{"compound": "second transition state in the aqueous cleavage of the Si-O bond of Si(CH3)(OH)2-OH (a cluster model of a low-k organosilicate) by H3PO4", "system": "3 further explicit waters, etchant at 1 mol/L, associative path; at this point: Si-O breaks", "method": "B3LYP-D4/C-PCM", "Si(central)–O(leaving) bond length [angstrom]": 2.388, "imaginary-mode frequency ν_i (magnitude) [cm-1]": 87}
{"compound": "second intermediate in Si–O bond cleavage of Si(OSiH3)2F-OSiH3 (SiO2 cluster model) by NH3 in water", "system": "3 further explicit waters, etchant at 1 mol/L, associative path; at this point: adduct", "method": "B3LYP-D4/C-PCM", "Si(central)–O(leaving) bond length [angstrom]": 1.740, "new-bond length d(Si–N) [angstrom]": 1.960, "angle of the new bond relative to the bond to the leaving group [°]": 174}
{"compound": "the intermediate in the aqueous cleavage of the Si-O bond of Si(OH)3-OCH3 (a cluster model of deposited SiO2) by acid hydrolysis with H3O⁺", "system": "3 further explicit waters, etchant at 1 mol/L, associative path; at this point: adduct", "method": "B3LYP-D4/C-PCM", "Si(central)–O(leaving) bond length [angstrom]": 1.933}
{"compound": "second transition state (TS2) on the pathway in which HF2⁻ attacks Si(OH)2F-OSi(OH)3 (a cluster representing SiO2) in water and breaks its Si–O bond", "system": "3 further explicit waters, etchant at 1 mol/L, associative path; at this point: H transfer", "method": "B3LYP-D4/C-PCM", "Si(central)–O(leaving) bond length [angstrom]": 1.901, "imaginary-mode frequency ν_i (magnitude) [cm-1]": 143}
{"compound": "intermediate in the aqueous cleavage of the Si-O bond of Si(OSiH3)(OH)2-OH (a cluster model of SiO2) by HF with H3O⁺", "system": "3 further explicit waters, etchant at 1 mol/L, its parts already together, associative path; at this point: adduct", "method": "B3LYP-D4/C-PCM", "Si(central)–O(leaving) bond length [angstrom]": 1.881, "new-bond length d(Si–F) [angstrom]": 1.701, "angle of the new bond relative to the bond to the leaving group [°]": 179}
{"compound": "the fourth transition state in the aqueous cleavage of the Si-O bond of Si(NH2)(OH)2-OSiH3 (a cluster model of silicon oxynitride) by water (helped by H3PO4)", "system": "3 further explicit waters, etchant at 1 mol/L, associative path; at this point: Si-O breaks", "method": "B3LYP-D4/C-PCM", "Si(central)–O(leaving) bond length [angstrom]": 2.321, "imaginary-mode frequency ν_i (magnitude) [cm-1]": 162}
{"compound": "fifth intermediate in the aqueous cleavage of the Si-O bond of Si(NH2)2(OH)-OSiH3 (a cluster model of silicon oxynitride) by water (helped by H3PO4)", "system": "3 further explicit waters, etchant at 1 mol/L, associative path; at this point: adduct", "method": "B3LYP-D4/C-PCM", "Si(central)–O(leaving) bond length [angstrom]": 1.639}
{"compound": "third transition state in the aqueous cleavage of the Si-O bond of Si(OSiH3)F2-OSiH3 (a cluster model of SiO2) by water (helped by acetic acid)", "system": "3 further explicit waters, etchant at 1 mol/L, associative path; at this point: H transfer", "method": "B3LYP-D4/C-PCM", "Si(central)–O(leaving) bond length [angstrom]": 1.831, "imaginary-mode frequency ν_i (magnitude) [cm-1]": 484}
{"compound": "first intermediate in the aqueous cleavage of the Si-O bond of Si(OH)F2-OSi(OH)3 (a cluster model of SiO2) by water (helped by H3PO4)", "system": "3 further explicit waters, etchant at 1 mol/L, associative path; at this point: adduct", "method": "B3LYP-D4/C-PCM", "Si(central)–O(leaving) bond length [angstrom]": 1.630}
{"compound": "second saddle point on the path by which HF and H3O⁺ together cleave the Si–O bond of the SiO2 model compound Si(OH)F2-OSi(OH)3 in water", "system": "3 further explicit waters, etchant at 1 mol/L, its parts already together, associative path; at this point: H transfer", "method": "B3LYP-D4/C-PCM", "Si(central)–O(leaving) bond length [angstrom]": 1.903, "imaginary-mode frequency ν_i (magnitude) [cm-1]": 341}
{"compound": "fourth intermediate in the aqueous cleavage of the Si-O bond of Si(OH)3-OAl(OH)3⁻ (a cluster model of a silicate of Al) by HF with H3O⁺", "system": "3 further explicit waters, etchant at 1 mol/L, its parts already together, associative path; at this point: adduct", "method": "B3LYP-D4/C-PCM", "Si(central)–O(leaving) bond length [angstrom]": 1.843, "new-bond length d(Si–F) [angstrom]": 1.712, "angle of the new bond relative to the bond to the leaving group [°]": 179}
{"compound": "second transition state in the aqueous cleavage of the Si-O bond of Si(OH)3-OSiH3 (a cluster model of SiO2) by water (helped by F⁻)", "system": "3 further explicit waters, etchant at 1 mol/L, associative path; at this point: Si-O breaks and H transfer", "method": "B3LYP-D4/C-PCM", "Si(central)–O(leaving) bond length [angstrom]": 1.952, "imaginary-mode frequency ν_i (magnitude) [cm-1]": 117}
{"compound": "fourth intermediate in the aqueous cleavage of the Si-O bond of Si(NH2)2(OH)-OSiH3 (a cluster model of silicon oxynitride) by water (helped by H3PO4)", "system": "3 further explicit waters, etchant at 1 mol/L, associative path; at this point: adduct", "method": "B3LYP-D4/C-PCM", "Si(central)–O(leaving) bond length [angstrom]": 1.763}
{"compound": "the third transition state in the aqueous cleavage of the Si-O bond of Si(OH)F2-OSiH3 (a cluster model of SiO2) by H3PO4 with H3O⁺", "system": "3 further explicit waters, etchant at 1 mol/L, its parts already together, associative path; at this point: Si-O breaks", "method": "B3LYP-D4/C-PCM", "Si(central)–O(leaving) bond length [angstrom]": 2.300, "imaginary-mode frequency ν_i (magnitude) [cm-1]": 158}
{"compound": "third transition state in the aqueous cleavage of the Si-O bond of Si(OH)3-OSi(OH)3 (a cluster model of SiO2) by acetic acid", "system": "3 further explicit waters, etchant at 1 mol/L, associative path; at this point: Si-O breaks", "method": "B3LYP-D4/C-PCM", "Si(central)–O(leaving) bond length [angstrom]": 2.264, "imaginary-mode frequency ν_i (magnitude) [cm-1]": 127}
{"compound": "first intermediate in the aqueous cleavage of the Si-O bond of SiF3-OSi(OH)3 (a cluster model of SiO2) by water (helped by NH3)", "system": "3 further explicit waters, etchant at 1 mol/L, associative path; at this point: adduct", "method": "B3LYP-D4/C-PCM", "Si(central)–O(leaving) bond length [angstrom]": 1.619}